compound & system & theory & remark & final-state (screening) contribution to the Zn 2p3/2 binding energy shift from the substrate line [eV] \\
\hline
hydroxylated wurtzite ZnO(0001) (5.6 bridging OH/nm²) & surface Zn atom (bonded to 3 O, and to O of the adsorbate; 1.4 Å below the adsorbate-free surface's top heavy atom; one of 2 alike) beside intact adsorbed Mo(CO)6, areal coverage of 0.92 per square nanometer & r2SCAN ΔSCF on r2SCAN+rVV10 geometries & its lab check passed, but had no case like this; the slab has an unscreened polarization field; a bond of the surface opens & 0.04 \\